| Crystal | System | Theory | Remark | Segregation energy relative to the equivalent site in bulk CuAl$_2$ (negative if bound), most stable site [eV] |
|---|---|---|---|---|
| Ni substituting for Al at the Σ5 (310)[001] symmetric tilt grain boundary in θ-CuAl2 | solute coverage 1.1 atoms/nm² | PBEsol | not checked against measurements; may include another fault beside the boundary | -0.94 |